crystal  space group  case  functional  remark  result
rhombohedral potassium niobium oxide  R3m  n-type carriers  r2SCAN + SOC  -  S at carrier concentration 1e+18 cm⁻³ and T = 600 K -711 μV/K; S at carrier concentration 1e+19 cm⁻³ and T = 600 K -513 μV/K; S at carrier concentration 1e+20 cm⁻³ and T = 600 K -320 μV/K; S at carrier concentration 1e+21 cm⁻³ and T = 600 K -152 μV/K
Ba4Nb2O12W  R3m  n-type carriers  r2SCAN + SOC  -  S at carrier concentration 1e+18 cm⁻³ and T = 600 K -669 μV/K; S at carrier concentration 1e+19 cm⁻³ and T = 600 K -472 μV/K; S at carrier concentration 1e+20 cm⁻³ and T = 600 K -282 μV/K; S at carrier concentration 1e+21 cm⁻³ and T = 600 K -148 μV/K
Ag2O11Te4  P-1  n-type carriers  r2SCAN + SOC  -  S at carrier concentration 1e+18 cm⁻³ and T = 600 K -637 μV/K; S at carrier concentration 1e+19 cm⁻³ and T = 600 K -440 μV/K; S at carrier concentration 1e+20 cm⁻³ and T = 600 K -252 μV/K; S at carrier concentration 1e+21 cm⁻³ and T = 600 K -87 μV/K
B3CaGaO7  Cmme  n-type carriers  r2SCAN + SOC  -  S at carrier concentration 1e+18 cm⁻³ and T = 600 K -526 μV/K; S at carrier concentration 1e+19 cm⁻³ and T = 600 K -330 μV/K; S at carrier concentration 1e+20 cm⁻³ and T = 600 K -150 μV/K; S at carrier concentration 1e+21 cm⁻³ and T = 600 K -43 μV/K
erbium oxyfluoride (ErOF)  R-3m  free holes  r2SCAN + SOC  -  S at carrier concentration 1e+18 cm⁻³ and T = 600 K 783 μV/K; S at carrier concentration 1e+19 cm⁻³ and T = 600 K 585 μV/K; S at carrier concentration 1e+20 cm⁻³ and T = 600 K 386 μV/K; S at carrier concentration 1e+21 cm⁻³ and T = 600 K 189 μV/K
Cd2HgMgS4  I-42m  n-type carriers  r2SCAN + SOC  -  S at carrier concentration 1e+18 cm⁻³ and T = 600 K -373 μV/K; S at carrier concentration 1e+19 cm⁻³ and T = 600 K -187 μV/K; S at carrier concentration 1e+20 cm⁻³ and T = 600 K -61 μV/K
In4B6O15  R3  holes  r2SCAN + SOC  -  S at carrier concentration 1e+18 cm⁻³ and T = 600 K 736 μV/K; S at carrier concentration 1e+19 cm⁻³ and T = 600 K 538 μV/K; S at carrier concentration 1e+20 cm⁻³ and T = 600 K 339 μV/K; S at carrier concentration 1e+21 cm⁻³ and T = 600 K 136 μV/K
AgBiSCl2  Cmcm  electrons  HSE06 + SOC  -  S at carrier concentration 1e+18 cm⁻³ and T = 600 K -580 μV/K; S at carrier concentration 1e+19 cm⁻³ and T = 600 K -382 μV/K; S at carrier concentration 1e+20 cm⁻³ and T = 600 K -192 μV/K; S at carrier concentration 1e+21 cm⁻³ and T = 600 K -50 μV/K
rubidium lithium molybdate (RbLiMoO4)  Cc  free holes  HSE06 + SOC  The holes are so heavy that they may hop rather than move in bands, which the calculation assumes  S at carrier concentration 1e+18 cm⁻³ and T = 600 K 821 μV/K; S at carrier concentration 1e+19 cm⁻³ and T = 600 K 623 μV/K; S at carrier concentration 1e+20 cm⁻³ and T = 600 K 424 μV/K; S at carrier concentration 1e+21 cm⁻³ and T = 600 K 228 μV/K
dicalcium stannide (Ca2Sn)  Pnma  n-type carriers  r2SCAN + SOC  The undoped crystal's own electrons and holes change the coefficient by 10 μV/K or more up to 10¹⁹ per cm³ at 600 K and up to 10²⁰ at 900 K, and the second set's often at heavier doping and lower temperature too. Those values hang on the gap, and on giving electrons and holes the same relaxation time. r2SCAN usually makes a gap too narrow. HSE06 gives these bands a gap of 0.37 eV  S at carrier concentration 1e+18 cm⁻³ and T = 600 K -165 μV/K; S at carrier concentration 1e+19 cm⁻³ and T = 600 K -341 μV/K; S at carrier concentration 1e+20 cm⁻³ and T = 600 K -202 μV/K; S at carrier concentration 1e+21 cm⁻³ and T = 600 K -76 μV/K
CsLaTe3Zn  Cmcm  free holes  HSE06 + SOC  -  S at carrier concentration 1e+18 cm⁻³ and T = 600 K 577 μV/K; S at carrier concentration 1e+19 cm⁻³ and T = 600 K 381 μV/K; S at carrier concentration 1e+20 cm⁻³ and T = 600 K 201 μV/K; S at carrier concentration 1e+21 cm⁻³ and T = 600 K 68 μV/K
Ga5La3O14Pt  P321  free holes  r2SCAN + SOC  The holes are so heavy that they may hop rather than move in bands, which the calculation assumes  S at carrier concentration 1e+18 cm⁻³ and T = 600 K 755 μV/K; S at carrier concentration 1e+19 cm⁻³ and T = 600 K 557 μV/K; S at carrier concentration 1e+20 cm⁻³ and T = 600 K 357 μV/K; S at carrier concentration 1e+21 cm⁻³ and T = 600 K 148 μV/K